DFT results

Crystal  Space group  Theory  Remark  Bulk modulus [GPa]
trigonal Mg3Hg3Se4Te2  P3m1, #156  PBEsol  -  45
trigonal NbWMoSe6  P3m1, #156  GFN1-xTB (tight binding)  doubtful: it relaxed to a cell whose proportions differ from the given one's by over 8%  55